compound, symmetry, case, functional, remark, result
Ru, P63/mmc, "random distribution of Hf on the Ru sublattice, 12.0 defects per 100 lattice sites, static lattice, directionally averaged", r2SCAN + Kubo-Greenwood on PBEsol geometries, -, residual electrical resistivity 54.1 uOhm cm; residual electrical resistivity normalized by defect concentration 4.5 μΩ cm per % of sites
wurtzite InN, P63mc, "strontium replacing indium, Δμ_Sr = -2.06 eV, Δμ_In = 0 eV, relative to the elemental phases", r2SCAN with HSE06 band edges, an unsure finite-size correction; not checked against measurements, defect formation energy at the valence band maximum (q = 0) 2.82 eV; defect formation energy at the valence band maximum (q = -1) 3.38 eV; formation energy (E_F = E_g/2) 2.82 eV
pristine (110) facet of In0.5Ga0.5As, -, "recoil ejection of Ga from the surface, kick 50° from the outward normal at a random open azimuth to the Ga atom with 3 Ga-As bonds to the surface, 0.84 Å below the highest atom, 1.46 nm² cell at 0 K", RPBE on r2SCAN geometries, not checked against measurements, neutral Ga removal energy at frozen geometry 4.95 eV
the reaction AlH3(N(CH3)3)* → AlH2(N(CH3)3)* + H* on Rh(111) precovered with 2.5 Me-amd per nm², -, "1.57 nm² cell, Me-amd: N,N'-dimethylacetamidinate", harmonic transition-state theory on RPBE//rev-vdW-DF2, "it may split as it lands; may be too fast, as any rise to the separated fragments isn't counted", log10 of the forward rate coefficient in s⁻¹ at 200 °C 12.1; log10 of the forward rate coefficient in s⁻¹ at 300 °C 12.2; log10 of the forward rate coefficient in s⁻¹ at 400 °C 12.3
HfN, Fm-3m, "free-standing (111) nanofilm (thickness 1.17 nm), 9 atomic layers, Hf-terminated on both sides, T = 300 K, transport along [1-21]", PBEsol on rescaled r2SCAN geometries, not checked against measurements; functionals differ widely on its moments; another spin state competes, conductance per unit width in the ballistic limit 14.4 G₀/nm; specific ballistic conductance G_b/A 0.957 ×10¹⁵ S/m²; ballistic conductance per area normalized to the bulk value 0.815; (σ/τ)/(σ/τ)_bulk at equal constant τ 0.272
Al2O3 on (0001) Al0.25Ga0.75N, -, "O vacancy (charge 0; 3.0 Å into the amorphous Al2O3 from the interface at the Ga face (0001) of Al0.25Ga0.75N; nearest its centre are Al at 1.9 Å, Al at 2.0 Å and Al at 2.0 Å) in a stack", PBEsol on HSE06 geometries, atoms' shifts narrowly missed their lab check; one small model of the interface; the glass has partly ordered, "defect-induced initial-state Al 2p CLS of a single atom at 1.9 Å from the centre of the defect -0.06 eV; change in Al 2p binding energy on introducing the defect (initial-state model, single atom, lower in value of 2 kinds of site 2.0 Å from the defect centre) -0.15 eV; defect-induced chemical shift of the aluminum 2p binding energy (initial state, one atom, higher-valued of 2 environments at 2.0 Å from the defect centre) 0.09 eV; defect-induced initial-state Al 2p CLS of a single atom at 2.3 Å from the centre of the defect 0.02 eV; defect-induced initial-state O 1s CLS of a single atom at 2.5 Å from the centre of the defect 0.09 eV; mean defect-induced chemical shift of the oxygen 1s binding energy (initial state, 3 atoms at 2.6 Å from the defect centre) 0.18 eV"
isolated Pt adatom at the A-type step (square microfacet) of Ag(111), -, -, transition-state theory on RPBE with r2SCAN+rVV10's prefactor, "the same calculation in r2SCAN+rVV10 missed its lab check on barriers; the adatom is metastable, as it's lower once it enters or rearranges the surface; only a scale, as the barrier is under 3 kT", on-terrace surface-diffusion hopping rate per path at 100 °C 9.5e+10 s⁻¹; on-terrace surface-diffusion hopping rate per path at 250 °C 2e+11 s⁻¹; on-terrace surface-diffusion hopping rate per path at 400 °C 3.1e+11 s⁻¹
Ga vacancy near the interface between HfO2 and GaN(0001), -, "4.2 Å inside GaN from its N-polar (000-1) interface with HfO2 (interface 2), bonded to 4 N", r²SCAN, one site in one model; the defect moves or rebonds away from this site; the same calculation in HSE06 missed its lab check, "spacing of the (q/q−1) and (q+1/q) charge transition levels, U_eff = ε(q/q−1) − ε(q+1/q), at q = +1 -0.55 eV; spacing of the (q/q−1) and (q+1/q) charge transition levels, U_eff = ε(q/q−1) − ε(q+1/q), at q = 0 0.76 eV"
ordered Ga0.875Al0.125As, F-43m, "interstitial tungsten atom, atomically ordered alloy, growth limit most favourable to defect formation, tungsten chemical potential of 0 eV measured from the element", r2SCAN with HSE06 band edges, a lower state may be missing; not checked against measurements, defect formation energy at the valence band maximum (q = +3) 3.74 eV; defect formation energy at the valence band maximum (q = +2) 3.69 eV; defect formation energy at the valence band maximum (q = +1) 4.07 eV; defect formation energy at the valence band maximum (q = 0) 4.91 eV; formation energy (E_F = E_g/2) 4.81 eV
dissociation of adsorbed HCOOH into adsorbed HCO and OH on Mo(321) with 2.4 cyclopentadienyl (Cp) per nm² already adsorbed, -, surface cell area 1.67 nm², RPBE//rev-vdW-DF2, not checked against measurements; the layer rearranges into a lower form than its reference; the layer has a lower arrangement that the search missed, reaction energy for separately adsorbed reactants and products -1.77 eV
Ti diffusion along the coincidence interface of Mo(110) with Ta-terminated WC-type TaN(0001), -, "lattices matched 15:14 by surface cells, in-plane rotation 0.4°, TaN lattice strained to fit by 1.4% and -0.7%", r²SCAN, this method missed its lab check; an idealized interface, "vacancy-mediated migration barrier of substitutional Ti on Mo sites along [-111], as an Ti–vacancy pair 1.95 eV; vacancy-mediated migration barrier of substitutional Ti on Mo sites along [1-12], as an Ti–vacancy pair 1.55 eV"
a-InZnO (In:Zn = 1:1), -, "H atom (of a hydroxyl; nearest O at 0.986 and 1.68 Å; its O has Zn at 2.18 Å (which has 5 O), In at 2.24 Å (5 O), In at 2.25 Å (5 O)) at interstitial H (charge +1; as a hydroxyl; nearest metals Zn at 2.3 Å, Zn at 2.3 Å, Zn at 2.6 Å, In at 2.6 Å and In at 2.8 Å)", LAK on r2SCAN geometries, "such values missed their lab check, which had only other elements; a learned potential made the glass", NQCC C_Q for ²H 0.221 MHz; EFG asymmetry parameter η 0.03
gas-phase addition W((CH3)3CN)2(N(CH3)2)2 + SiH2Cl2 → W(SiH2ClNC(CH3)3)((CH3)3CN)(N(CH3)2)2Cl, -, -, transition-state theory with Eckart tunneling on PW6B95-D3(BJ)//ωB97X-D3(BJ), not checked against measurements; may be far slower at low pressure, "log10 k at 100 °C (high-pressure limit, k in cm³ molecule⁻¹ s⁻¹) -19.3; log10 k at 200 °C (high-pressure limit, k in cm³ molecule⁻¹ s⁻¹) -18.8; log10 k at 300 °C (high-pressure limit, k in cm³ molecule⁻¹ s⁻¹) -18.4; log10 k at 400 °C (high-pressure limit, k in cm³ molecule⁻¹ s⁻¹) -18.1"
reaction Pt(CH3)3(Cp)* + H* → Pt(CH3)2(Cp)* + CH4* on Si-terminated PtSi(011) (axes b < a < c) precovered with 2.5 H per nm², -, surface cell area 1.58 nm², harmonic transition-state theory on RPBE//rev-vdW-DF2, "may be too fast, as any rise to the separated fragments isn't counted", "log10 of the forward rate constant in s⁻¹ at 200 °C, per site at unit coverages 1.6; log10 of the forward rate constant in s⁻¹ at 300 °C, per site at unit coverages 3.4; log10 of the forward rate constant in s⁻¹ at 400 °C, per site at unit coverages 4.8"
"S-covered Ir(100) at a coverage of 13.6 S atoms/nm², starting from the clean surface", -, "reaction 1/2 S2(g) → S(surface), 1.18 nm² surface cell", rev-vdW-DF2//r2SCAN+rVV10, "r2SCAN+rVV10 missed its lab check; a rebuilt layer, which a real surface needn't reach", "coverage-averaged reaction energy, 0 → this coverage -1.92 eV; mean reaction energy between 10.2 nm⁻² and this coverage -0.36 eV"
WN, Pm-3m, V_W–Cl complex, RPBE on rescaled r2SCAN geometries, "not checked against measurements; the lowest interstitial has a host atom off its site, which may take a high barrier to reach; in the undisturbed crystal it would dissolve less, bind to vacancies much more strongly and perhaps move faster", log10 of the vacancy-to-host-atom ratio at which half of the chlorine is trapped at 100 °C -53.0; log10 of the vacancy-to-host-atom ratio at which half of the chlorine is trapped at 400 °C -29.5; log10 of the vacancy-to-host-atom ratio at which half of the chlorine is trapped at 800 °C -18.6
Sn–O bond-breaking reaction of HF with the Sn(CH3)(OH)2-OSn(OH)2CH3 cluster (Sn-oxo photoresist model) in water, -, "explicit solvation by 3 further H2O, 1 mol dm⁻³ etchant, mechanism in which the metal first coordinates the new ligand", LC-ωPBE-D3(BJ)/SMD//B3LYP-D4, "this method missed its lab check; includes the metal's uptake of water; the metal may hold too few waters; forms with a further bridge, which can be much lower, were left out", "ΔG_RC relative to isolated reactants (T = 25 °C) -20.1 kJ/mol; Gibbs free energy of the intermediate (bond intact, new non-water ligand on the metal) relative to the separated reactants at 25 °C -48.1 kJ/mol; Gibbs free energy change ΔG on going from the separated reactants to the second TS (Sn–O scission) at 25 °C -21.9 kJ/mol; relative free energy of the product complex (PC) at 25 °C, with the sum of the isolated reactants set to zero -33.3 kJ/mol"
Si–B scission in SiF3–BH3⁻ by HF2⁻ in aqueous solution (cluster model for boron-doped Si), -, "extra explicit waters: 3, etchant: 1 M, mechanism: associative", r2SCAN-D4/SMD//B3LYP-D4, this method missed its lab check; the change with temperature is unreliable; continuum solvation is poor at so high a charge, base-10 logarithm of the per-bond Eyring rate in s⁻¹ at 80 °C and an etchant concentration of 1 mol L⁻¹ -1.7
"Zn0.67Mg0.33O:Se (wurtzite, 2.08% of anion sites substituted)", -, "no applied stress, one quasirandom Zn32Mg16O47Se supercell, single-domain homogeneous reversal by way of the h-BN-type structure", r2SCAN+rVV10, -, "mean anion displacement between the two polarization states, relative to the cations 1.197 Å; effective anion charge averaged over the switching path -1.99 e"
β-Ga2O3, C2/m, "calcium replacing gallium next to aluminum replacing gallium, charge 0, spin 1/2, on the Ga site with 6 O at a mean 2.00 Å and the Ga site with 6 O at a mean 2.00 Å, about C1 symmetry, nucleus: Ga with 4 O at 1.83 to 1.87 Å, 4.19 Å from the atom with the most spin", HSE06, the isotropic part lacks core polarization, smallest-magnitude principal value of the ⁶⁹Ga hyperfine tensor -4.14 MHz; ⁶⁹Ga principal hyperfine coupling constant (second largest in magnitude) -9.05 MHz; ⁶⁹Ga principal hyperfine coupling constant (largest in magnitude) -9.61 MHz
alpha-Al2O3, R-3c, "Cr on Al's site, charge -1, spin 2, about C1 symmetry, nucleus: Al with 6 O at 1.81 to 1.99 Å, 3.2 Å from the atom with the most spin", PBEsol on HSE06 geometries, -, quadrupole coupling constant C_Q(²⁷Al) -3.26 MHz; net spin within the atom's Voronoi cell 0.004 electrons
a-In–Ga–Zn–O with cation ratio In:Ga:Zn = 5:1:6, -, "Zn atom (bonded to 5 O at 2.01 to 2.19 Å), pristine structure from quench run 5", LAK on r2SCAN geometries, such values missed their lab check; a learned potential made the glass, ⁶⁷Zn quadrupolar coupling constant C_Q 7.1 MHz
gaseous Ti(OtBu)4, -, name: tetrakis(tert-butoxo)titanium, binary-encounter-Bethe (BEB) theory on G0W0 levels//ωB97X-D3(BJ), not checked against measurements, "σ_ion (total, electron impact, 10 eV) 0.153 Å²; σ_ion (total, electron impact, 12 eV) 1.45 Å²; σ_ion (total, electron impact, 15 eV) 6.78 Å²; σ_ion (total, electron impact, 20 eV) 19.8 Å²; σ_ion (total, electron impact, 30 eV) 38.7 Å²; σ_ion (total, electron impact, 50 eV) 54.5 Å²"
In(CH3)Cl2 + Al(CH3)3 → In(CH3)2Cl + Al(CH3)2Cl (gas-phase ligand exchange), -, -, ωB97X-D3(BJ), -, "length of the reacting In–Cl bond in the first reactant 2.31 Å; Mayer bond order (MBO) of the reactive In–Cl bond in the first reactant 1.00; Hirshfeld stockholder charge of the first reactant's indium atom 0.64 e; Al–C bond length (reacting bond, second reactant) 1.96 Å; Al–C Mayer bond order in the second reactant (reacting bond) 1.05; Hirshfeld (stockholder) charge of aluminum in the second reactant 0.59 e"
excess Co atom in non-crystalline Hf2Si2O5N2, -, "charge state 0, averaged over cells", r²SCAN, not checked against measurements; a learned potential made the glass, overall barrier to travel 10 Å from the most stable position 1.83 eV
"AlN(10-10), with one NH2 on each top Al and one H on each top N, after adsorbing 8.6 HCl per nm²", -, "removal of one surface atom as NH3(g), 0.93 nm² cell", HSE06//r2SCAN+rVV10, "not checked against measurements; a rebuilt layer, which a real surface needn't reach; an upper bound", "E_removal (easiest site found, any ligands from the surface) 1.06 eV"
the reactant complex of the gas-phase oxidative addition TaHCp2 + HF → TaH2Cp2F, -, triplet, PBE0-D3(BJ)//ωB97X-D3(BJ), not checked against measurements; strong spin-orbit coupling is left out, relative enthalpy at 298 K (vs. separated reactants) -40.6 kJ/mol
"thermal ALD of IrAl on Al/Ir-terminated IrAl(110) using sequential pulses of Ir(acac)(CO)2, Al(CH3)3 and H2", -, "doses: 10 Pa for 2 s then 100 Pa for 10 s then 100 Pa for 10 s, with 5 s purges, acac: acetylacetonate", a mean-field microkinetic model on rev-vdW-DF2 (worse than guessing on published processes), "this model missed its lab check; growth from the precursor alone may be false; the model has no sink for the precursor's carbon, so any that stays limits growth; no growth of IrAl, with solid Al2O3 favoured; that may be false, as this functional puts deposition too far uphill", net growth per cycle (GPC) of Ir at 100 °C 0.00 atoms/nm²
m-HfO2(001)/a-SiO2 heterostructure, -, Hf atom (bonded to 5 O at 1.96 to 2.17 Å; 1.9 Å from the defect's centre; 1.7 Å into the monoclinic HfO2 from the interface) at an O vacancy (charge +1; spin moment 1 μB; 0.8 Å into the monoclinic HfO2 from the interface) in a stack, PBEsol ΔSCF on HSE06 geometries, atoms' shifts narrowly missed their lab check; one small model of the interface; the frozen core made Hf's shifts 21% too large in test molecules, "Hf 4f initial-state shift referenced to the same atom without the defect 0.98 eV; Hf 4f chemical shift due to final-state effects, relative to the same atom in the defect-free system -0.37 eV"
pristine Pd(111), -, "ordered monolayer of the amine C4H11N (R-NH2 → RNH2*, R = butyl)", BEEF-vdW on rev-vdW-DF2 geometries, "not checked against measurements; r2SCAN+rVV10's magnetism here may be an artefact; a small difference, which magnifies errors", "ΔE per added molecule (3.81 → 4.36 molecules/nm², ΔE < 0 favorable) -0.1 eV; ΔE per added molecule (4.36 → 5.09 molecules/nm², ΔE < 0 favorable) -0.4 eV"
ordered Ga0.125Al0.875N, Cm, "palladium replacing aluminum, ordered alloy, Wyckoff position 2a, coordinated by 4 N at an average distance of 1.90 Å", DD-RSH-CAM, -, "zero-phonon line (ZPL) for electron capture at q = 0 3.13 eV; Franck–Condon relaxation energy on electron trapping by the 0 charge state 0.60 eV; average vibrational quantum for electron capture by a centre of charge 0 85 meV; HR factor S, lower limit (e⁻ capture, charge state 0) 7.0; classical nonradiative multiphonon (NMP) barrier for electron capture in charge state 0 2.69 eV; emission maximum assuming radiative electron capture by a center of charge 0 2.53 eV"
gas-phase reaction Ir(iPr-amd)3 → Ir(iPr-amd)2 + iPr-amd, -, "iPr-amd: N,N'-diisopropylacetamidinato", a collision-limit estimate on r2SCAN-D4//PBE0-D3(BJ), not checked against measurements, upper limit of log10 k∞ (k∞ in s⁻¹) at 200 °C -6.7; upper limit of log10 k∞ (k∞ in s⁻¹) at 300 °C -1.3; upper limit of log10 k∞ (k∞ in s⁻¹) at 400 °C 2.4